Simulation summary

Mn3N2 (P4/mmm), Ge substituting for Mn (5-fold site), 1 in 24
functional: PBEsol
density of states within about 0.4 eV of the Fermi level: 0.642 states/eV per atom
spin polarisation near the Fermi level: 1.59 %
net spin moment of the cell: 2.665 μB
largest spin moment on one atom: 2.703 μB